Simulation summary

DFT-PBE predicts that ordered W₀.₅Mo₀.₅N (space group P6₃/mmc) (-0.75% (0001) biaxial strain) has a near-Fermi-level density of states (DOS, window half-width ≈ 0.2 eV) of 0.355 states/eV per atom, an E(ε) − E(0) of 2.500 meV atom⁻¹ and a mean in-plane stress σ_∥ (positive = tensile) of -5.589 GPa.